DFT results

Q: What does r2SCAN+rVV10 give for a slab model of the tetragonal Hf0.5Zr0.5O2 (110) surface (P42/nmc, free-standing, 6 cation layers) (indexing cell 3.6 × 3.6 × 5.2 Å, alternate-plane Hf/Zr order, substitution per face: 2 NH for O per 26 Å²) (remark: not checked against measurements; the bare film is only metastable; it may have no barrier to the lower form; sensitive to the arrangement of H; only metastable)?
A: The ionisation potential shift relative to the clean slab (measured from the bulk valence band maximum, averaged over the two faces) is -2.09 eV.

Q: What does r2SCAN+rVV10 give for a slab model of the tetragonal HfO2 (112) surface (P42/nmc, free-standing, 8 cation layers) (3 adsorbed H2O per face per 36 Å² surface unit cell, indices based on a 3.6 × 3.6 × 5.2 Å unit cell) (remark: not checked against measurements; the bare film is only metastable; it may have no barrier to the lower form; some molecules are loosely bound and turn easily; sensitive to the arrangement of H; only metastable)?
A: The ionisation potential shift relative to the clean slab (measured from the bulk valence band maximum, averaged over the two faces) is 0.02 eV.

Q: What does r2SCAN+rVV10 give for a slab model of the tetragonal ZrO2 (112) surface (P42/nmc, free-standing, 8 cation layers) (1 adsorbed H2O per face per 37 Å² surface unit cell, indices based on a 3.6 × 3.6 × 5.2 Å unit cell) (remark: not checked against measurements; the bare film is only metastable; it may have no barrier to the lower form; sensitive to the arrangement of H; only metastable)?
A: The ionisation potential shift relative to the clean slab (measured from the bulk valence band maximum, averaged over the two faces) is 0.58 eV.